First-principles data

At the PET-OMAD-S (machine-learned potential) level, monoclinic HgSe2Te2Zn3 (Cm) shows a shear modulus (Hill average) of 20.26 GPa, a Young's modulus (Hill average) of 53.74 GPa, a Poisson's ratio (Hill average) of 0.326, a longitudinal speed of sound in a polycrystal of 3.529 km/s, a transverse speed of sound in a polycrystal of 1.793 km/s and an elastic Debye temperature of 200.2 K.